tetragonal Y2ScSb2 in P4/mbm; r²SCAN+rVV10; volume per atom: 26 Å³/atom
CrTiSbO6 in P42nm; r²SCAN+U; density of states effective mass for electrons: 3.5 m_0; effective density of states at the conduction band edge at 300 K: 1.6e+20 cm^-3; splitting between the lowest CB and the next like-spin CB: 0.07 eV; effective mass of a hole (m*h): 11 m_0; valence band DOS mass: 15 m_0; NV (300 K): 1.5e+21 cm^-3